Computed values

crystal	space group	case	method	remark	result
Na3Sr3AsSb2	P-62m	-	MS0	-	mh* (harmonic average over directions) 0.304 mₑ
(1 1 0)-oriented CoSn₄ surface	Ccce, No. 68	slab thickness = 8.2 Å	PBEsol	-	γ_surf 0.77 J/m^2
ordered ZnSe₀.₅Te₀.₅	I4̄2d, No. 122	-	PBEsol	-	V/N 25.0 Å^3/atom
Ge₆PbSi₅	P3m1, No. 156	neutral vacant germanium site (site 2 of 6), pure-element reservoirs, 36-atom supercell	PBEsol	doubtful: the cell's symmetry or starting geometry may have kept it from a lower structure	E_form -0.44 eV
I₂O₂Sr₂Zn	I4/mmm, No. 139	two-dimensional (2D) nanosheet, N = 2 layers	r2SCAN+D4	-	theoretical smallest direct gap 3.406 eV
Al₂As₄In₃P	Imm2, No. 44	tin substitutional on arsenic (site 4 of 4), sublattice concentration 1/20	HSE06	-	theoretical maximum gap around the Fermi energy 0.759 eV; largest local magnetic moment (spin contribution) 0.144 Bohr magnetons
Hf4Zn2In5	P2/m	-	SOGGA11	-	V/N 21.8 Å^3/atom
CoFeIP	Pmm2, No. 25	two-dimensional (2D) nanosheet, N = 3 layers	LDA	doubtful	E_vac − EF 3.24 eV
CaRh₂	Fd3̄m, No. 227	neutral vacant calcium site, 24-atom supercell	optB88-vdW	doubtful: the average over energy may be far from the value at the Fermi level itself, and can even change the other way	density of states within about 0.4 eV of the Fermi energy 1.223 states/eV per atom
Al₂Au₆Cu	Fmmm, No. 69	-	PET-OMat-S (machine-learned potential)	-	V/N 16.5 Å^3/atom
Al₂Cu₂S₃Te	C2, No. 5	selenium substitutional on sulfur (site 1 of 2), sublattice concentration 1/12	HSE06	-	theoretical maximum gap around the Fermi energy 2.396 eV; theoretical E_LUMO − E_HOMO 2.396 eV
ordered Ir₃Te₀.₅S₁.₅	R3, No. 146	-	PET-OMAD-S (machine-learned potential)	-	maximum zone-centre phonon frequency ω_max of the modelled cell 336.2 cm-1
(112̄0)-oriented AgAlZr surface	P6̄m2, No. 187	slab thickness = 6.7 Å	HSE06	-	E_vac − EF 4.22 eV
monoclinic BaBiO3	C2/m	La substituting for Ba, 1 in 6	WC	-	theoretical E_LUMO − E_HOMO 0.000 eV
(112̄0)-oriented AcCsS₂ surface	R3̄m, No. 166	slab thickness = 4.4 Å	PBEsol	-	ionization energy 4.36 eV
(1 0 0)-oriented InLaOSe₂ surface	P4/nmm, No. 129	slab thickness = 8.2 Å	HSE06	-	E_vac − E_CBM 2.85 eV